Calculated properties

| compound | space group | system | method | remark | result |
|---|---|---|---|---|---|
| N$_4$V$_3$W$_3$ | #99 | neutral missing nitrogen atom (Va$_{\mathrm{N}}$) (site 3 of 4), 40-atom cell | DFT-PBEsol | - | density of states N(E) averaged over approximately E$_F$ ± 0.4 eV 0.510 states/eV per atom |
| Al$_6$Ge$_2$Pd | #157 | neutral missing germanium atom (v$_{\mathrm{Ge}}$), 27-atom cell | optB88-vdW | - | density of states N(E) averaged over approximately E$_F$ ± 0.4 eV 0.289 states/eV per atom |
| PSYZn | #166 | - | rVV10 | - | electron effective mass m* 0.16 mₑ |
| ZnTa2O6 | P42/mnm | (001) surface, 18.3 Å film | OFR2 | - | conduction band minimum below the vacuum level 4.47 eV |
| La2STe2 | Cmc21 | (010) surface, 8.8 Å film | rev-vdW-DF2 | - | conduction band minimum below the vacuum level 2.99 eV |
| AlCr$_4$W | #216 | neutral missing tungsten atom (v$_{\mathrm{W}}$), 24-atom cell | AM05 | - | density of states N(E) averaged over approximately E$_F$ ± 0.4 eV 0.826 states/eV per atom |
| CaMg$_5$Sc$_4$ | #123 | neutral missing scandium atom (v$_{\mathrm{Sc}}$) (next to 8 Mg and 6 Sc), 40-atom cell, from the pure elements | DFT (LDA) | doubtful: it includes the strain energy of another functional's geometry | defect formation enthalpy ΔH$_f$ 1.53 eV |
| LaY2IrO7 | Cmcm | - | DFT-HSE06 | - | maximum spin magnetic moment on a single atom 1.072 μB |